First-principles data

crystal & system & method & shortest bond length from Mg to the ligand's phosphoryl O [Å] & longest bond length from Mg to the ligand's phosphoryl O [Å] & distance from Mg to the nearest coordinated water oxygen [Å] & Mg–H2O bond length (max) [Å] \\
\hline
uncharged aqueous species [Mg(C$_{2}$H$_{6}$O$_{7}$P$_{2}$)(H$_{2}$O)$_{4}$] & octahedral, singlet, ligand bound by 2 phosphoryl O, protonated at alcohol O and phosphoryl O ×2; ligand, in any protonation state: 1-hydroxyethane-1,1-diphosphonate & B3LYP-D4/C-PCM with no outer waters & 2.022 & 2.044 & 2.105 & 2.114 \\